IrCu₃ (space group No. 12) by GGA-PBEsol => density ρ 13.01 g/cm3, mean distance to the closest neighbouring atom 2.561 Å, unit-cell edge length a 8.613 Å, unit cell dimension b 2.605 Å, lattice parameter c 4.445 Å, lattice angle β of the conventional cell 101.6 °
RuNi₃N (space group No. 12) by GGA-PBE => density ρ 8.937 g/cm3, mean distance to the closest neighbouring atom 1.907 Å, unit-cell edge length a 8.551 Å, unit cell dimension b 5.924 Å, lattice parameter c 4.282 Å, lattice angle β of the conventional cell 93.95 °
Ta₂AuCu (space group No. 47) by GGA-PBE => density ρ 15.69 g/cm3, mean distance to the closest neighbouring atom 2.789 Å, unit-cell edge length a 2.861 Å, unit cell dimension b 4.053 Å, lattice parameter c 5.681 Å, ⟨dNN⟩ (Cu site, 12-fold coordination) 2.839 Å
CuGe4Se2Te3 (space group Cm) by GGA-PBEsol => density ρ 6.550 g/cm3, mean distance to the closest neighbouring atom 2.729 Å, unit-cell edge length a 7.008 Å, unit cell dimension b 3.963 Å, lattice parameter c 16.60 Å, lattice angle β of the conventional cell 100.3 °